DFT results

r²SCAN+rVV10 gives a surface O atom (bonded to Hf, and to Si of the adsorbate; accepting an H bond from O; level with the adsorbate-free surface's top heavy atom) beside the adsorbed product of the step O-H* + SiPh(OMe)3 → O-SiPh(OMe)2* + MeOH on monoclinic HfO₂(1̄11) hydroxylated to 2.3 bridged and 2.3 terminal OH groups/nm² (coverage 0.76 per nm²) (remark: the product may have lower forms) a bond length O-Hf of 2.04 Å, a bond length O-Si (to the adsorbate) of 1.65 Å and a hydrogen-bond length from H to its acceptor (accepted from O) of 1.97 Å.